| Crystal | Symmetry | Case | Theory | Remark | ΔH_sol at saturation [eV] | Volume change of the host lattice [Å³ per solute atom] |
|---|---|---|---|---|---|---|
| antiperovskite Sc3InN | Pm-3m | dilute Al solute | DFT-r2SCAN | it replaces In | -0.01 | -3.1 |
| AlB2-type manganese diboride | - | isolated Si solute atom | DFT-r2SCAN | it replaces B | 3.01 | 10.9 |
| Ta2Si | I4/mcm | dilute Ag solute | DFT-r2SCAN | it replaces Si | 1.69 | 5.9 |
| C54 TiGe2 | Fddd | dilute Sb solute | DFT-r2SCAN | it replaces Ge | 0.49 | 7.9 |